Computed values

Crystal  Symmetry  System  Theory  Remark  γ_surf [J/m^2]
monoclinic Rh3Te4 (0 0 1) surface  C2/m, #12  5.9 Å thick layer  AM05  doubtful: it includes the strain energy of another functional's geometry  1.16